DFT results

PET-MAD-S 1.6 (machine-learned potential) run on orthorhombic Y2Ru2Zn (space group Immm), +2.4% shear strain between [010] and [100] finished: lowest zone-center optical phonon frequency (negative if imaginary) = 86.26 cm-1
PET-OMat-S (machine-learned potential) run on NbRu2Pt (space group P4/mmm), +2.25% shear strain between [100] and [001] finished: lowest zone-center optical phonon frequency (negative if imaginary) = 117.4 cm-1
MACE-MPA-0 (machine-learned potential) run on K2LiIrH6 (space group P-3m1) finished: lowest zone-center optical phonon frequency (negative if imaginary) = 73.06 cm-1
vdW-DF2 run on NiAs-type titanium monosulfide, -3.6% uniaxial strain along [1-100] finished: lowest zone-center optical phonon frequency (negative if imaginary) = 203.5 cm-1